Calculated properties

Formula  Symmetry  System  Functional  Remark  Result
AlFe$_3$V$_2$  P4/mmm  -  PET-OMat-S (machine-learned potential)  -  lowest zone-center optical phonon frequency (negative if imaginary) 136.5 cm⁻¹
SnGe  R3m  -  DFT (PBEsol)  -  near-Fermi-level density of states (DOS, window half-width ≈ 0.4 eV) 0.106 states/eV per atom
(10$\bar{1}$0)-oriented InPt$_4$Sc$_3$ surface  R$\bar{3}$m  6.6 Å thick film  HSE12s  -  near-Fermi-level density of states (DOS, window half-width ≈ 0.2 eV) 0.435 states/eV per atom
Pd4Au4Ag  I4/mmm  (100) surface, 16.9 Å film  r²SCAN+SOC  doubtful: it includes the strain energy of another functional's geometry  γ$_{surf}$ 1.52 J/m²